Simulation summary

HfO2 in P-3m1, under +5.4% shear between [11-20] and [0001] by PBE+D3(BJ) -> lowest Γ-point phonon frequency excluding acoustic modes (imaginary reported as negative) 278.9 cm^-1, relative permittivity εr (electronic contribution, averaged over directions) 4.035, directionally averaged long-wavelength refractive index 2.009; vs expt.: unstrained HfO2 (phase not stated): electronic permittivity 4 (refractive index squared), refractive index 2.08 (at 480 nm)
RbC8 in P6/mmm by DFT (PBEsol) -> lowest Γ-point phonon frequency excluding acoustic modes (imaginary reported as negative) 57.21 cm^-1